DFT results

r²SCAN gives hexagonal aluminum nitride (No. 186) (hexagonal wurtzite, shear plane (11-22), shear direction [11-2-3], cell otherwise free to deform) a strain perpendicular to the slip plane at a shear strain of 15.8% of 0.5 % and a strain perpendicular to the slip plane at a shear strain of 17.5% of 0.0 %.
r²SCAN predicts that an ordered alloy with B on 1 of 8 Si sites in Si (Fd-3m) (neutral Si7B cell of symmetry P-43m, in shear on (111) along [11-2], other stresses relaxed) has a strain perpendicular to the slip plane at a shear strain of 1.4% of 0.0 %, a strain perpendicular to the slip plane at a shear strain of 3.5% of -0.1 %, a strain perpendicular to the slip plane at a shear strain of 7% of -0.3 %, a strain perpendicular to the slip plane at a shear strain of 10.5% of -0.5 %, a strain perpendicular to the slip plane at a shear strain of 14% of -0.6 % and a strain perpendicular to the slip plane at a shear strain of 17.5% of -0.7 %.
r²SCAN gives cubic strontium titanate (No. 221) (cubic perovskite phase, pure shear stress on the (110) plane in the [001] direction) (remark: in r2SCAN the structure is unstable, or nearly so, even before it's strained) a strain perpendicular to the slip plane at a shear strain of 1.4% of 0.0 %, a strain perpendicular to the slip plane at a shear strain of 3.5% of 0.0 %, a strain perpendicular to the slip plane at a shear strain of 7% of 0.2 %, a strain perpendicular to the slip plane at a shear strain of 10.5% of 0.4 %, a strain perpendicular to the slip plane at a shear strain of 14% of 0.8 % and a strain perpendicular to the slip plane at a shear strain of 17.5% of 1.3 %.
r²SCAN gives NiAl (Pm-3m) (in shear on (123) along [-1-11], other stresses relaxed) a strain perpendicular to the slip plane at a shear strain of 1.4% of 0.3 %, a strain perpendicular to the slip plane at a shear strain of 3.5% of 0.7 %, a strain perpendicular to the slip plane at a shear strain of 7% of 1.5 %, a strain perpendicular to the slip plane at a shear strain of 10.5% of 2.3 %, a strain perpendicular to the slip plane at a shear strain of 14% of 3.1 % and a strain perpendicular to the slip plane at a shear strain of 17.5% of 3.9 %.
r²SCAN gives monoclinic hafnium oxide (No. 14) (baddeleyite-type, a < b < c setting, β = 100°, isotropic in-plane tensile strain in (100), stress-free along the normal) a perpendicular strain ε⊥ at an in-plane biaxial strain of 5.2% of -3.3 %, a perpendicular strain ε⊥ at an in-plane biaxial strain of 5.5% of 4.4 % and a perpendicular strain ε⊥ at an in-plane biaxial strain of 6% of 4.3 %.
r²SCAN gives InP (F-43m) (in shear on (111) along [-1-12], other stresses relaxed) a strain perpendicular to the slip plane at a shear strain of 21% of 1.1 %, a strain perpendicular to the slip plane at a shear strain of 24.5% of 1.6 % and a strain perpendicular to the slip plane at a shear strain of 28% of 2.1 %.
r²SCAN predicts that orthorhombic titanium disilicide (No. 70) (C54 structure, axes b < a < c, in biaxial tension in (100), equal strains in the plane, free along its normal) has a perpendicular strain ε⊥ at an in-plane biaxial strain of 0.8% of -0.1 %, a perpendicular strain ε⊥ at an in-plane biaxial strain of 2% of -0.3 %, a perpendicular strain ε⊥ at an in-plane biaxial strain of 4% of -0.5 %, a perpendicular strain ε⊥ at an in-plane biaxial strain of 6% of -0.7 % and a perpendicular strain ε⊥ at an in-plane biaxial strain of 8% of -1.1 %.
r²SCAN gives cubic germanium (No. 227) ((111)[11-2] shear superimposed on a constant hydrostatic tensile stress of 2 GPa, other stress components relaxed, stress and strain relative to the hydrostatic state) a strain perpendicular to the slip plane at a shear strain of 42% of -0.6 %.